{"compound": "MoVGe₄", "space_group": "Cmme", "system": "2 + 2 superlattice", "method": "optPBE-vdW", "theoretical band gap [eV]": 0.0}